* BaSr7Pd2Au6 (space group Fmm2, No. 42): r²SCAN calculated band gap 0.00 eV
* Al6PAs5 (space group R3, No. 146): GFN1-xTB (tight binding) volume 21.6 Å³ per atom
* GeBi2S4 (space group R-3m), sheet, 1 layer: r²SCAN hole mass (harmonic mean over directions) 1.034 m_e
* Sc2Zr2Fe2Si3Ge (space group Cm, No. 8): HSE energy of formation -0.57 eV per atom